wurtzite gallium nitride, Zn_Ga-Fe_Ga associate, charge -1, spin 5/2, about Cs symmetry, nucleus: Ga with 4 N at 1.94 to 1.95 Å, 3.19 Å from the atom with the most spin, mean of 2 alike, the lower in isotropic coupling's size of 2 such by r2SCAN on HSE06 geometries → ⁶⁹Ga quadrupolar coupling constant CQ -1.88 MHz, integrated spin magnetization in the atom's Voronoi volume 0.009 electrons